Simulation summary

water-solvated [Au(OH)(H2O)] complex, singlet with a linear ligand arrangement
functional: ωB97M-V/SMD//B3LYP-D4 with no outer waters
Wiberg bond order from Au to hydroxide: 0.50
Wiberg bond order from Au to water: 0.26